First-principles data

[HSE06 (CP2K, on relaxed structures)] Si diffusion step along Si(0)-Si(II)-O at the Si(001)-SiO2 boundary strained by +1.4% (structure B, entry 46, 2.34 Å Si-Si bond, 150° Si-O-Si angle): E_form vs. the atom in crystalline Si = 4.47 eV
[r2SCAN (VASP, unrelaxed, k points: 4)] B for Si in plane 3 (site 4, with 4 Si as neighbours) at a contact of amorphous Ti0.50Si0.50 on Si, sample 14: segregation energy relative to the bulk = -0.58 eV, electron SBH shift = 0.320 eV
[a tunnelling model on HSE06+SOC] Sb dopant occupying void site 2, surrounded by 4 Zr and 5 Si atoms, in the film of amorphous-Zr0.50Si0.50-on-Si contact sample 2: log base 10 of the area-specific contact resistance in Ω cm² = -8.90
[ωB97M-V (Psi4, def2-TZVPD, basis: jun-cc-pV(Q+d)Z)] compound (HO)3Si–OSiH3: Si-O bond energy = 6.163 eV
[HSE06] O→Si⁴⁺→O diffusion path of O in +3.0% strained a-SiO2 (structure B, site 125, θ(Si-O-Si) = 150°, 145°): diffusion barrier = 2.61 eV
[r2SCAN (our DFT code, on a learned potential's structure, mesh ang: 45)] second structural variant of the Σ9(114) Cu boundary: grain boundary formation energy = 0.768 J/m^2
[PET-MAD (a learned potential)] a Σ27(115) grain boundary in Cu with S for its roomy atom: average segregation energy per defect = 0.0200 eV, grain boundary formation energy = 0.79 J/m^2, excess volume = 1.25 Å
[r2SCAN (VASP, free layers: 3, k points: 16, layers: 7)] O/Ru(0001) (ε = -2%): adsorption energy E_ads of O at 1/4 monolayer = -3.02 eV, Δφ(θ = 1/4 ML) = 0.20 eV